{"formula": "TiAlN2", "sg": "I41/amd", "case": "Au on the Ti site, atomically ordered alloy", "xc": "RPBE on r2SCAN geometries", "remark": "not checked against measurements", "Au impurity formation energy, referenced to bulk Au and bulk Ti [eV]": 7.70}